Simulation summary

compound & symmetry & functional & result \\
\hline
tetragonal Ti$_2$PdSb$_3$ & P$\bar{4}$m2 & SCAN & calculated E$_{gap}$ 0.00 eV \\
cubic MoNbV$_4$ & F$\bar{4}$3m & PET-OMat-S (machine-learned potential) & volume per atom 14.8 Å^3/atom \\